Simulation summary

PBEsol gives a (010) slab of Ni2Fe3 [Fmmm] (slab thickness = 7.5 Å) a density of states N(E) averaged over approximately EF ± 0.2 eV of 1.026 states/eV per atom, a spin polarization near EF of -51.62 % and a largest local spin magnetic moment μ_spin of 2.792 Bohr magnetons. optB88-vdW predicts that an isolated sheet of ReWSe4 [Cm] (1-layer-thick film) has an electron work function of 4.39 eV. r2SCAN predicts that an isolated sheet of ZrHfS2Te2 (remark: doubtful) has an electron affinity (EA) of 4.72 eV. PBEsol predicts that a (100) slab of Pd2GeSi [Pmn21] (slab thickness = 3.4 Å) has a mean NN distance of 2.328 angstrom, a separation of the film's two opposite outermost atomic planes of 2.409 angstrom and a shortest interatomic distance of 2.270 angstrom.